DFT results

* YTiSbO$_6$ (#149): DFT (r2SCAN) largest shear thickness coupling k2 0.4 %, largest clamped film e31f 0.39 C/m², largest harvesting figure 0.79 GPa
* CaTi$_2$SnO$_6$ (#38): DFT (r2SCAN) largest shear thickness coupling k2 18.2 %, largest clamped film e31f 0.73 C/m², largest harvesting figure 3.3 GPa
* HfTa(PO$_4$)$_3$ (#161): DFT (r2SCAN) largest shear thickness coupling k2 0.1 %, largest clamped film e31f 0.10 C/m², largest harvesting figure 0.13 GPa
* KNaGeO3 (Pna21): DFT (r2SCAN) largest shear thickness coupling k2 13.0 %, largest clamped film e31f 0.74 C/m², largest harvesting figure 5.6 GPa
* Sr$_2$ZnSbP (#36): r²SCAN+rVV10 and r²SCAN largest shear thickness coupling k2 0.8 %, largest clamped film e31f 0.24 C/m², largest harvesting figure 0.39 GPa
* Bi$_{14}$O$_{16}$(SeO$_4$)$_5$ (#5): DFT (r2SCAN) largest shear thickness coupling k2 1.3 %, largest clamped film e31f 0.50 C/m², largest harvesting figure 1.0 GPa
* 27R-SiC: DFT (r2SCAN) largest shear thickness coupling k2 0.0 %, largest clamped film e31f 0.04 C/m², largest harvesting figure 0.01 GPa
* Ca$_2$TiO(PO$_4$)$_2$ (#9): DFT (r2SCAN) largest shear thickness coupling k2 3.5 %, largest clamped film e31f 0.75 C/m², largest harvesting figure 2.7 GPa
* Ag$_3$Mg$_2$SbO$_6$ (#151): DFT (r2SCAN) largest shear thickness coupling k2 0.0 %, largest clamped film e31f 0.00 C/m², largest harvesting figure 0 GPa
* LiO$_3$ (#44): r²SCAN and HSE06 largest shear thickness coupling k2 4.8 %, largest clamped film e31f 0.33 C/m², largest harvesting figure 1.5 GPa
* MgInGaSe$_4$ (#82): r²SCAN+rVV10 and r²SCAN largest shear thickness coupling k2 1.6 %, largest clamped film e31f 0.23 C/m², largest harvesting figure 0.63 GPa
* cristobalite-like BPO$_4$: DFT (r2SCAN) largest shear thickness coupling k2 1.8 %, largest clamped film e31f 0.39 C/m², largest harvesting figure 3.4 GPa
* ZnO (#156): DFT (r2SCAN) largest shear thickness coupling k2 12.1 %, largest clamped film e31f 1.16 C/m², largest harvesting figure 15.0 GPa
* CdGeP$_2$ chalcopyrite: DFT (r2SCAN) largest shear thickness coupling k2 0.3 %, largest clamped film e31f 0.13 C/m², largest harvesting figure 0.1 GPa
* LaY$_3$V$_4$O$_{16}$ (#21): DFT (r2SCAN) largest shear thickness coupling k2 0.0 %, largest clamped film e31f 0.03 C/m², largest harvesting figure 0.01 GPa
* Na$_3$VO$_4$·3H$_2$O (#146): DFT (r2SCAN) largest shear thickness coupling k2 9.7 %, largest clamped film e31f 0.41 C/m², largest harvesting figure 2.7 GPa
* GaAl$_4$P$_5$ (#44): DFT (r2SCAN) largest shear thickness coupling k2 0.0 %, largest clamped film e31f 0.02 C/m², largest harvesting figure 0 GPa
* KCd(CO3)F (P-6c2): DFT (r2SCAN) largest shear thickness coupling k2 1.5 %, largest clamped film e31f 0.23 C/m², largest harvesting figure 0.67 GPa
* SnGeMoO6 (P42nm): r²SCAN and HSE06 largest shear thickness coupling k2 0.1 %, largest clamped film e31f 0.14 C/m², largest harvesting figure 0.15 GPa
* helvine (Be$_3$Mn$_4$Si$_3$O$_{12}$S): r²SCAN+U and HSE06 largest shear thickness coupling k2 0.9 %, largest clamped film e31f 0.19 C/m², largest harvesting figure 0.61 GPa
* AgMg$_2$WO$_6$ (#1): r²SCAN and HSE06 largest shear thickness coupling k2 19.6 %, largest clamped film e31f 1.86 C/m², largest harvesting figure 14.5 GPa
* Ca$_2$MgBi$_2$ (#36): r²SCAN+rVV10 and r²SCAN largest shear thickness coupling k2 19.0 %, largest clamped film e31f 1.28 C/m², largest harvesting figure 7.0 GPa
* GaSe$_2$ (#1): r²SCAN+rVV10 and r²SCAN largest shear thickness coupling k2 9.7 %, largest clamped film e31f 0.69 C/m², largest harvesting figure 4.2 GPa
* BaSrTeSe (#160): r²SCAN+rVV10 and r²SCAN largest shear thickness coupling k2 0.1 %, largest clamped film e31f 0.05 C/m², largest harvesting figure 0.03 GPa
* Ag2HgSiSe2S2 (Fmm2): DFT (r2SCAN) largest shear thickness coupling k2 5.0 %, largest clamped film e31f 0.57 C/m², largest harvesting figure 1.9 GPa
* AgZnGaSe$_3$ (#8): r²SCAN+rVV10 and r²SCAN largest shear thickness coupling k2 0.9 %, largest clamped film e31f 0.17 C/m², largest harvesting figure 0.3 GPa
* Sb$_2$O$_2$(SO$_4$) (#18): r²SCAN+rVV10 and r²SCAN largest shear thickness coupling k2 2.6 %, largest clamped film e31f 0.27 C/m², largest harvesting figure 1.3 GPa
* LiZnPS$_4$ (#82): DFT (r2SCAN) largest shear thickness coupling k2 1.2 %, largest clamped film e31f 0.22 C/m², largest harvesting figure 0.75 GPa
* ZrAuIn (#216): DFT (r2SCAN) largest shear thickness coupling k2 0.5 %, largest clamped film e31f 0.26 C/m², largest harvesting figure 0.33 GPa
* DyAgSe$_2$ (#19): DFT (r2SCAN) largest shear thickness coupling k2 0.2 %, largest clamped film e31f 0.11 C/m², largest harvesting figure 0.08 GPa
* C3H5CdNO2S (P212121): r²SCAN+rVV10 and r²SCAN largest shear thickness coupling k2 0.4 %, largest clamped film e31f 0.10 C/m², largest harvesting figure 0.12 GPa
* Ag$_2$GeTe$_3$ (#36): r²SCAN+rVV10 and r²SCAN largest shear thickness coupling k2 0.1 %, largest clamped film e31f 0.14 C/m², largest harvesting figure 0.13 GPa